DFT results

1. intermetallic Ta2Pb [Cmcm, no. 63]: DFT-r2SCAN density of states within about 0.2 eV of the Fermi level 0.467 states/eV per atom